Calculated properties

LDA predicts that AgScSeTe (R-3m) (at p = 0.5 GPa) has a volume per atom of 23.2 Å^3/atom.

r2SCAN gives HfCuN2 (P3m1) a lowest zone-center optical phonon frequency (negative if imaginary) of 79.76 cm^-1.

r2SCAN predicts that CuAg2 (I4/mmm) has an electrical resistivity at 300 K of 2.5 μΩ cm.

HSE06+D3 gives 1T-hafnium diselenide (+1.6% [1-100] uniaxial strain) a cell parameter a of 3.779 angstrom, a cell parameter along the c axis of 6.316 angstrom, a D_calc of 7.219 g/cm³, a mean nearest-neighbour distance of 2.661 angstrom, a smallest first-neighbour distance of selenium of 2.661 angstrom and a largest Se–ligand distance in the first coordination shell of 2.675 angstrom. Measurements on unstrained HfSe2 (C6, P-3m1) find a = 3.733, c = 6.146 Å. Measurements on unstrained HfSe2 (P-3m1) find a density of 7.46 g/cm³.

r2SCAN gives Au2RhBa (R-3m) (with the lattice vectors of BaRhCu2) a DOS near EF (about ±0.2 eV) of 0.660 states/eV per atom, a ⟨vF⟩ of 4.031 10⁵ m/s, a polarization-averaged intraband plasma energy of 4.055 eV, an ab-plane unscreened plasma frequency of 4.642 eV, an unscreened plasma frequency along c of 2.496 eV and a direction-averaged ρλ of 13.72 10⁻¹⁶ Ω m².

HSE06+D3 predicts that 1T-hafnium disulfide has a volume per atom of 22.7 Å^3/atom.

PBEsol gives Ru4VZr3 (Im-3m) a DOS near EF (about ±0.4 eV) of 0.934 states/eV per atom, a spin polarization P close to the Fermi level of 26.78 %, a Voigt–Reuss–Hill shear modulus of 81.07 GPa, a Young's modulus (Voigt–Reuss–Hill average) of 215.3 GPa, a maximum phonon frequency at Γ (simulation cell) of 254.9 cm^-1 and a highest spin magnetic moment among all atomic sites of 0.590 μB.

HSE06 gives Au3Na2KSbAs (R3m) a cell parameter a of 5.924 angstrom, a cell parameter along the c axis of 20.44 angstrom, a D_calc of 6.999 g/cm³ and a mean nearest-neighbour distance of 2.846 angstrom.

r2SCAN+SOC predicts that Al2Ag3Sr (P6/mmm) (remark: doubtful) has a DOS near EF (about ±0.4 eV) of 0.411 states/eV per atom.

SevenNet-0 (machine-learned potential) gives In6P4SbAs (Cm) ((010) in-plane biaxial strain of -1.5%) (remark: without LO-TO splitting) a highest-frequency Γ mode without LO–TO splitting of 312 cm^-1.

PBEsol gives AlCo2FeC (P4/mmm) ((100) in-plane biaxial strain of -1%) a DOS near EF (about ±0.2 eV) of 0.671 states/eV per atom, a spin polarization P close to the Fermi level of -24.85 %, a highest spin magnetic moment among all atomic sites of 0.333 μB, a strain-induced change in total energy of 3.844 meV per atom and an average in-plane stress (tensile positive) of -6.177 GPa.

PET-OMat-S (machine-learned potential) gives Ag2SiTe3 (C2/c) a volume per atom of 32.7 Å^3/atom.